Calculated properties

Q: What does DFT-PBEsol give for the (001) surface of Ni5SnAs2 [Immm] (16.7-Å-thick slab)?
A: The work function Φ is 4.98 eV.

Q: What does DFT (LDA) give for a sheet of HfCrS2Te2 [P2/m] (1 layer)?
A: The work function Φ is 5.43 eV.